rev-vdW-DF2 run on NH3-covered Al-terminated Al3Ta(110), 1.4 nm² cell finished: work function at an adsorbate density of 0.7 nm⁻² = 3.33 eV, average Bader charge per adsorbate at a coverage of 0.7 nm⁻² = -0.06 e, work function at an adsorbate density of 2.9 nm⁻² = 2.22 eV, average Bader charge per adsorbate at a coverage of 2.9 nm⁻² = -0.13 e, work function at an adsorbate density of 4.3 nm⁻² = 2.15 eV, average Bader charge per adsorbate at a coverage of 4.3 nm⁻² = -0.19 e
DFT-r2SCAN run on theta-aluminum oxide (C2/m), nearest-neighbor H_i–H_i pair, in its lowest form at each charge (remark: the pair may not be bound; not checked against measurements) finished: relaxation volume of the defect with charge -2, electron chemical potential at the VBM = 11.0 Å^3, relaxation volume in charge state -2 with the Fermi level at the conduction band minimum = -3.4 Å^3, linear strain dependence of the formation energy under in-plane biaxial tension on (001), defect charge -2, Fermi level pinned at the valence band edge = -109 meV/%, linear coefficient of E_f(ε) for uniaxial stress in the [100] direction, ε > 0 in tension, charge state -2, εF at the VBM = -76 meV/%
HSE06 at r2SCAN's lattice run on 4H-silicon carbide (P63mc), nearest-neighbor C_i–H_i pair, 4H polytype, charge -1, C1 symmetry, local vibrational mode: the 3rd highest of 7 found about its light atoms, an asymmetric C-C-Si stretch (remark: further local modes may be missing) finished: harmonic frequency = 1368 1/cm
ωB97M-V//r2SCAN+rVV10 run on clean amorphous HfO2 surface, etch step *OH + *OH → *O + H2O(g) (H2O forming from OH and a neighbouring OH; once the site has reacted with 2 HF), 1.19 nm² cell (remark: not checked against measurements; one patch of a glass that a learned potential made; the initial surface may have a lower form) finished: ΔE‡ = 1.65 eV, activation energy of the reverse reaction, measured from the adsorbed products = 0.60 eV
DFT-r2SCAN run on InGaZnO4 (amorphous, quench rate = 3 K/ps), Ga atom (neighbours O at 1.81, 1.85 and 1.94 Å; nearest metal Zn at 2.99 Å; 1.82 Å from the defect) with the most spin in its sphere at an O vacancy (charge +1; the missing O was bonded to 1 In, 1 Ga and 2 Zn; nearest metals Ga at 1.8 Å, Zn at 2.1 Å, Zn at 2.5 Å, In at 2.6 Å and Ga at 3.5 Å) (remark: a learned potential made the glass; it may ionize in a larger cell; this form is never the stable one in HSE06) finished: s-like net spin within the atom's PAW radius = 0.070 electrons, p-electron spin moment of the atom within its PAW sphere = 0.075 electrons, on-site d spin population (PAW sphere) = 0.011 electrons
PBEsol on rescaled r2SCAN geometries run on osmium (Os) (P63/mmc), self-supporting film (orientation (0001), thickness 0.22 nm), 1 atomic layer (remark: the relaxation wasn't fully converged; functionals differ widely on its moments) finished: largest atomic moment, m_max = 0.71 μ_B, sum of local magnetic moments per 1-atom cell = 0.71 μ_B
r2SCAN + dilute-defect thermodynamics with r2SCAN vibrations run on Zr4Al3 (P6/mmm), Zr_i defect, in an open site, not as a dumbbell, lowest such form found (remark: not checked against measurements; uses lower magnetic states in which it wasn't relaxed) finished: log10 of the equilibrium defect concentration per lattice site at 400 °C in the stoichiometric crystal = -35.4, log10 of the equilibrium defect concentration per lattice site at 400 °C with 0.2 at.% excess Al = -38.9, log10 of the equilibrium defect concentration per lattice site at 400 °C with 0.2 at.% excess Zr = -31.9
r2SCAN+rVV10 run on H-covered GaN(0001), with one Si atom in the nearest like top site that isn't bonded to the site, reaction H* + H* → H2(g) (recombinative desorption) at two neighbouring top atoms (Ga-H and Ga-H), H on three top atoms in four, 1.05 nm² cell (remark: its electronic state is in doubt) finished: zero-point correction to ΔE_rxn, to the separated products = -0.13 eV
ωB97M-V//PBE0-D3(BJ) run on gas-phase reaction PhEt → cyclo[C(CHCH3)CHCHCHCHCH] + H, PhEt: ethylbenzene (remark: not checked against measurements) finished: molar enthalpy of reaction at 298 K = 365.8 kJ mol⁻¹
PBEsol + Landauer transport run on manganese on the Al sublattice at the Σ5 (310)[001] symmetric tilt grain boundary in L1₂-ordered Al3Sc, 1.89 solute atoms per nm² (remark: the same calculation in r2SCAN missed its lab check on pure metals' clean boundaries; the functionals differ widely on the added resistance; what a magnetic solute adds depends strongly on the functional; may not be converged) finished: specific resistance for spin-up electrons = 3.66 fΩ m², specific resistance, ↓ spin channel only = 3.79 fΩ m²
DFT-r2SCAN run on S replacing Ni at the coincidence interface between NiAl(110) and Ru(0001), one solute atom per 0.93 nm², matched at 8:15 surface cells, rotated by 30°, Ru strained by -0.2% and -2.2% (remark: this method missed its lab check; an idealized interface, with no sites tried inside the Ru; the conductor would break within itself first) finished: Rice-Wang embrittlement energy per solute atom, signed negative for embrittlers and positive for cohesion enhancers, solute ending up on the NiAl fracture surface = -1.59 eV, W_sep(segregated) − W_sep(clean) per unit area, solute on the NiAl fracture surface = -0.27 J m-2
DFT-r2SCAN run on amorphous In-Ga oxide (In:Ga = 1:1), O atom (bonded to 1 In and 2 Ga; 3.54 Å from the defect) at an O vacancy (charge 0; the missing O was bonded to 2 In and 1 Ga; nearest metals In at 1.8 Å, In at 2.3 Å, Ga at 3.0 Å, Ga at 3.1 Å and Ga at 3.3 Å) (remark: such values missed their lab check; a learned potential made the glass) finished: ¹⁷O quadrupolar coupling constant C_Q = 5.95 MHz, η (EFG) = 0.44
PBE0-D3(BJ) run on gas-phase reaction MoO2Cl2(NH3) → MoO2Cl2 + NH3 finished: interatomic distance from molybdenum to the nitrogen atom of the leaving ligand in the reactant = 2.296 angstrom, total bond order to the leaving ligand (Wiberg-Mayer analysis) = 0.35, relaxed force constant (1/compliance constant) of the scissile bond = 100 N/m, QTAIM charge of the leaving ligand in the reactant = 0.16 e, electronic dissociation energy to unrelaxed fragments = 131 kJ mol⁻¹
DFT-HSE06 run on interstitial O in a TiN(001)/m-HfO2(010)/TiN(001) stack, 2.1 Å from the electrode's outer plane at interface 2, 9.4×10¹³ per cm² (remark: one site in one model; the defect moves or rebonds away from this site; includes another atom's leaving its site; not checked against measurements) finished: formation energy with EF at the electrode Fermi level, relative to O2 molecules = -5.79 eV
optB88-vdW//rev-vdW-DF2 run on the reaction Mo(NH3)(CO)3* → Mo(NH2)(CO)3* + H* on Mo/N-terminated β-Mo2N(001) (remark: the same calculation in rev-vdW-DF2 missed its lab check) finished: forward activation barrier from the adsorbed reactant = 1.37 eV
rev-vdW-DF2 run on NH/δ-Ni2Si(100), Ni-terminated surface (lattice constants c > a > b), 1.05 nm² cell (remark: the surface itself rearranges; lies above a mixture of thinner and denser layers in rev-vdW-DF2) finished: work function at an adsorbate density of 9.6 nm⁻² = 4.10 eV, average Bader charge per adsorbate at a coverage of 9.6 nm⁻² = -1.15 e
DFT-PBEsol run on substitutional Mo on the Al site at the Σ3 (111)[1-10] symmetric tilt grain boundary of CsCl-type NiAl, one solute atom per 0.57 nm² (remark: not checked against measurements) finished: Rice-Wang embrittlement energy per solute atom, signed negative for embrittlers and positive for cohesion enhancers, solute not redistributed after cleavage = 1.46 eV
PBE0-D3(BJ) on r2SCAN+rVV10 geometries run on organosilicate glass (SiCOH) with one methyl group to three Si (modelled as Si30C10O55H30), reaction Si-O + HF → Si-F + H-O of one molecule with one Si-O bond, at the bond with the lowest transition state found (remark: barely checked against measurements; the glass is a bond-switching model; probably about 0.2 eV too low, to judge by coupled cluster on molecules) finished: barrier height from the molecule's lowest-energy configuration adjacent to the bond = 1.00 eV
DFT-r2SCAN run on θ-tantalum mononitride, S_Ta defect (remark: not checked against measurements) finished: P_min, lowest principal value of the elastic dipole tensor Pij (P > 0 for expansion) = 3.2 eV, second-largest principal component of the elastic dipole tensor (positive if the defect expands the lattice) = 5.8 eV, maximum eigenvalue of the elastic dipole tensor Pij (positive = expansive) = 5.8 eV
scalar-relativistic ωB97M-V run on Cl + Xe system (two neutral atoms in free space), lowest electronic state found, relative to the separate atoms (remark: not checked against measurements) finished: V(r = 0.6 Å) = 970.1 eV, V(r = 0.7 Å) = 587.3 eV, V(r = 0.8 Å) = 378.2 eV, V(r = 0.9 Å) = 255.6 eV, V(r = 1 Å) = 176.3 eV, V(r = 1.1 Å) = 122.7 eV
DFT-PBEsol run on gold (Au) (Fm-3m), exchange of a solute Ag atom with a neighboring Au vacancy, 2.92 Å jump with fractional vector 0, 0.5, 0.5 (remark: not checked against measurements) finished: migration energy Em = 0.62 eV
RPBE ΔSCF on r2SCAN+rVV10 geometries run on pristine C54 TiSi2(001), N atom (bonded to H and 2 C, and to Ti of the surface) of intact adsorbed pyrrole, coverage 0.64 per nm² (remark: its lab check passed, but had no case like this; the thin slab distorts; the surface is metastable, as it has a lower form) finished: N 1s binding energy (referenced to the Fermi level, calibrated to one measured line) = 400.15 eV
r2SCAN+rVV10 run on clean (110) surface of molybdenum, reaction Mo(NMe2)4 → C8H23MoN4* + H* (by C-H scission; Mo(NMe2)4 = tetrakis(dimethylamido)molybdenum) at a full inhibitor layer of acetylacetone (enol) (bound by Hacac → C5H7O2* + ½ H2; 3.3 per nm²), 1.54 nm² cell (remark: not checked against measurements; an unconfirmed saddle) finished: ΔETS (vs. separated reactants) = 1.56 eV, activation energy from the adsorbed state = 2.28 eV, change in transition-state energy due to the inhibitor (inhibited − uninhibited, most favorable site on each) = 5.50 eV
r2SCAN+rVV10 run on otherwise H-covered Si(001)-2×1, band of the Si-H stretch of SiH2 bonded to two Si (the higher in wavenumber of 2 such; one mode per cell) at the reacting site before the step Cl* + H* → HCl(g) (with both atoms from the first of two neighbouring top atoms that aren't dimerised (SiH-Cl and SiH-H); each site atom also has an outer H), 2.4 nm² cell finished: average bond length for the stretching mode = 1.482 angstrom, Cartesian interatomic force constant along the bond = 16.8 eV/Å²